HSE06 hybrid DFT gives CsSbO(OH)2 (P2_1/m) a magnetic moment per atom of 0.00 Bohr magnetons per atom.

r2SCAN meta-GGA predicts that NaZnAl3As4 (P6_3mc) has a magnetic moment per atom of 0.00 Bohr magnetons per atom.

HSE06+D3 gives Na2ZnS2 (Ibam) a magnetic moment per atom of 0.00 Bohr magnetons per atom.

DFT (PBE) predicts that Y3MgN (Pm-3m) has a magnetic moment per atom of 0.00 Bohr magnetons per atom.

r2SCAN meta-GGA gives Sc16O21 (P-1) a magnetic moment per atom of 0.00 Bohr magnetons per atom.

r2SCAN meta-GGA gives NaReO4 (I-42m) a magnetic moment per atom of 0.00 Bohr magnetons per atom.

r2SCAN+rVV10 gives KTaO2 (P-6m2) a magnetic moment per atom of 0.00 Bohr magnetons per atom.

r2SCAN meta-GGA predicts that cubic antiperovskite Ni3InC has a magnetic moment per atom of 0.00 Bohr magnetons per atom.

r2SCAN+rVV10 predicts that TlSbS2 (P2_1/c) has a magnetic moment per atom of 0.00 Bohr magnetons per atom.

DFT-LDA gives BaMgPt (Pnma) a magnetic moment per atom of 0.00 Bohr magnetons per atom.

r2SCAN+rVV10 gives ZnBe2I4Br2 (P4_2/m) a magnetic moment per atom of 0.00 Bohr magnetons per atom.

r2SCAN meta-GGA gives LiFeSb (F-43m) a magnetic moment per atom of 0.00 Bohr magnetons per atom.

r2SCAN meta-GGA predicts that KNa(NO2)2 (Fddd) has a magnetic moment per atom of 0.00 Bohr magnetons per atom.

r2SCAN+rVV10 predicts that AuF3 (P2_12_12_1) has a magnetic moment per atom of 0.00 Bohr magnetons per atom.

r2SCAN meta-GGA gives ScNbMo2Ga (P4/nmm) (remark: the magnetic order is undecided) a magnetic moment per atom of 0.00 Bohr magnetons per atom.

rev-vdW-DF2 predicts that PbSnI4 (C2/m) has a magnetic moment per atom of 0.00 Bohr magnetons per atom.

HSE06 hybrid DFT predicts that Sr8Bi4Ta3SbO24 (P-1) has a magnetic moment per atom of 0.00 Bohr magnetons per atom.

r2SCAN meta-GGA gives YPdAl (Pnma) a magnetic moment per atom of 0.00 Bohr magnetons per atom.

DFT (PBEsol) predicts that PbZn2S2 (P3m1) has a magnetic moment per atom of 0.00 Bohr magnetons per atom.

r2SCAN+rVV10 gives Sr5In4N2 (Immm) a magnetic moment per atom of 0.00 Bohr magnetons per atom.

r2SCAN meta-GGA predicts that ScGaAl3 (Cmmm) has a magnetic moment per atom of 0.00 Bohr magnetons per atom.

DFT (PBEsol) predicts that Pd2TiTe2 (P-3m1) has a magnetic moment per atom of 0.00 Bohr magnetons per atom.

r2SCAN meta-GGA predicts that ZrOsP (Pnma) has a magnetic moment per atom of 0.00 Bohr magnetons per atom.

r2SCAN+rVV10 predicts that tetradymite-type Bi2Te2Se (R-3m) has a magnetic moment per atom of 0.00 Bohr magnetons per atom.